DFT results

At the PBEsol molecular dynamics level, one impact of a neutral 25 eV Br atom on bare (-111)-oriented monoclinic HfO2 surface (θ = 0°, aim point 0.1 Å from the topmost Hf atom, impact parameters 1.69 Å to O at the top and 0.10 Å to Hf at 0.9 Å below the top, T = 0 K) (remark: not checked against measurements; one trajectory, not a mean) shows a maximum depth d_max of Br below the topmost host atom (negative above it) of -0.63 Å and a maximum recoil energy ER,max over slab atoms of 17.46 eV.